CaNb2O8Ta [Cm, monoclinic] was studied in mBEEF (remark: doubtful: it includes the strain energy of another functional's geometry), where its energy of mixing from CaNb3O8 and CaTa3O8 in the Cm structure equals -4.658 meV/atom.